compound, case, functional, remark, lowest harmonic frequency in the band [cm^-1], highest harmonic frequency in the band [cm^-1], harmonic vibrational frequency for an electric field normal to the surface [cm^-1], harmonic vibrational wavenumber for polarisation in the surface plane [cm^-1]
Si(111) slab with a single H atom adsorbed on every top-layer atom, "band of the N-C stretch of CH3 bonded to N (mixed with the C-C stretch of CH3 bonded to C; 3 modes per cell) at the reacting site after the step Si-H* + Hf(NEtMe)4 → Si-Hf(NEtMe)3* + HNEtMe, cell covering 1.2 square nanometres", r2SCAN+rVV10, the product may have lower forms, 984, 993, 993, 985